[RPBE] Mg diffusion along the Σ11 (113)[1-10] symmetric tilt grain boundary in fcc Cu (remark: the same calculation in r2SCAN missed its lab check): migration barrier of the pair of substitutional Mg and a vacancy on Cu sites (along [1-10]) = 0.79 eV, migration barrier of the pair of substitutional Mg and a vacancy on Cu sites (along [33-2]) = 1.09 eV